formula  space group  system  method  remark  result  expt.
MoZr$_{2}$HfC$_{4}$  No. 2  N-on-C substitution (next to 2 Hf, 1 Mo and 3 Zr), on 1 of 16 sublattice sites  DFT (r2SCAN)  -  electronic density of states near the Fermi level (within about 0.4 eV) 0.315 states/eV per atom  -
ordered Mg$_{0.5}$Cd$_{0.5}$S  No. 156  Mn-on-Cd substitution (site 2 of 3), on 1 of 9 sublattice sites  DFT (r2SCAN)  -  a-axis length 4.082 angstrom; c-axis lattice parameter 19.81 angstrom; mean distance between the dopant and its 4 nearest neighbours 2.419 angstrom; relative variation of the volume per atom -0.864 %  -
HfTiCrN$_{3}$(11$\bar{2}$0) slab  No. 156  7.7 Å thick  hybrid DFT (HSE06)  not the ground state; doubtful: the cells may be in different spin or electronic states, so their differences needn't come from the stated change  electronic density of states near the Fermi level (within about 0.2 eV) 0.156 states/eV per atom; spin polarisation near the Fermi level -34.56 %  -
Zn$_{2}$ZrSc(110) slab  No. 123  4.6 Å thick  DFT (PBEsol)  -  electronic density of states near the Fermi level (within about 0.2 eV) 1.463 states/eV per atom  -
MgSc2Zn  P4mm  (110) surface, 6.6 Å film  AM05  -  electronic density of states near the Fermi level (within about 0.2 eV) 1.117 states/eV per atom  -
SiO2  Ibam  Ge substituting for Si (site 1 of 2), 1 in 18  DFT (r2SCAN)  -  computed widest gap in the density of states around E$_{F}$ 6.184 eV; computed E$_{gap}$ (HOMO-LUMO) 6.184 eV  undoped SiO2 (amorphous, fused silica): band gap 8.9 eV
Al$_{13}$Mn$_{4}$Si$_{4}$  No. 119  Fe-on-Mn substitution, on 1 of 8 sublattice sites  hybrid DFT (HSE06)  doubtful  energy of substitution -0.31 eV  -
Co$_{5}$BSi$_{2}$  No. 140  -  SevenNet-l3i5 (machine-learned potential)  doubtful: the cell is unstable against strain in DFT  K$_{0}$ 228 GPa  -
ordered BaGa$_{1.5}$Al$_{0.5}$  No. 69  -  DFT (PBEsol)  -  electronic density of states near the Fermi level (within about 0.4 eV) 0.665 states/eV per atom  -
Ti$_{6}$NO  No. 163  -  DFT (PBEsol)  -  enthalpy of formation -1.27 eV atom⁻¹  -
LaPd2SbP  Cmme  Ag substituting for Pd (5-fold site), 1 in 12  DFT (r2SCAN)  -  a-axis length 6.430 angstrom; b lattice parameter 6.433 angstrom; c-axis lattice parameter 10.03 angstrom; mean distance between the dopant and its 5 nearest neighbours 2.605 angstrom; relative variation of the volume per atom 0.954 %  -
HfBi$_{2}$SrS$_{4}$O$_{2}$  No. 1  -  DFT (PBEsol)  -  atomic volume 23.1 Å³ per atom  -
PNF$_{2}$  No. 36  Ge-on-N substitution, on 1 of 8 sublattice sites  CAM-B3LYP  doubtful  computed widest gap in the density of states around E$_{F}$ 4.770 eV  -
TlRbClBr  No. 123  neutral Rb vacancy, calculated in a cell of 32 atoms  DFT (r2SCAN)  -  mean outward relaxation of the nearest neighbours around the defect 0.007 angstrom; maximum host-atom displacement 0.122 angstrom  -
SnIn$_{8}$Ca$_{2}$  No. 65  -  hybrid DFT (HSE06)  -  electronic density of states near the Fermi level (within about 0.4 eV) 0.434 states/eV per atom  -
SnMgF$_{6}$(11$\bar{2}$0) slab  No. 148  10.6 Å thick  HSE12  doubtful: it includes the strain energy of another functional's geometry  surface energy 0.74 J m⁻²  -